Computed values

hydroxylated bixbyite Y2O3(111) substrate with 3.1 × 10¹⁴ bridging OH groups/cm², surface Y atom (bonded to 6 O, and to S of the adsorbate; 1.5 Å below the adsorbate-free surface's top heavy atom) beside reacted EtSH (split into C2H5S (on Y) and H (on O)), adsorbed at an areal density of 0.52/nm²
functional: HSE06 ΔSCF on r2SCAN+rVV10 geometries
remark: its lab check passed, but had no case like this; other products may be lower; less sure for a transition metal in a compound
XPS chemical shift of Y 3d5/2 from the substrate component: 0.65 eV